Within r²SCAN, orthorhombic CaPd2Si (space group Pnma, #62) is found to have a magnetic moment of 0.0 μB/atom.
Within r²SCAN+U, tetragonal Mo2ClF5 (space group I41md, #109) is found to have a magnetic moment of 0.0 μB/atom.
Within r²SCANh, monoclinic Na3LiSn2O6 (space group C2/m, #12) is found to have a magnetic moment of 0.0 μB/atom.
Within r²SCAN+rVV10, trigonal CaNi(CN)2 (space group P3m1, #156) is found to have a magnetic moment of 0.0 μB/atom.
Within r²SCAN, cubic Mn3Co4Al (space group Im-3m, #229) is found to have a magnetic moment of 1.5 μB/atom.
Within r²SCAN+rVV10, orthorhombic V3CAs (space group Cmcm, #63) is found to have a magnetic moment of 0.0 μB/atom.
Within HSE06, monoclinic KAgBi2O4 (space group C2/m, #12) is found to have a magnetic moment of 0.0 μB/atom.
Within GGA-PBE, orthorhombic K2Mn3S4 (space group Ibam, #72) is found to have a magnetic moment of 0.0 μB/atom.
Within r²SCAN+rVV10, orthorhombic mercury(I) tellurite (Hg2TeO3) (space group Pma2, #28) is found to have a magnetic moment of 0.0 μB/atom.
Ba2Ca2Fe4O9 (space group I4/mmm) was studied in r²SCAN, where its magnetic moment equals 0.0 μB/atom.
cubic Si3PH6 (space group I213, #199) was studied in r²SCAN, where its magnetic moment equals 0.0 μB/atom.
Within r²SCAN, trigonal Ir3Pt2B3 (space group P3m1, #156) is found to have a magnetic moment of 0.0 μB/atom.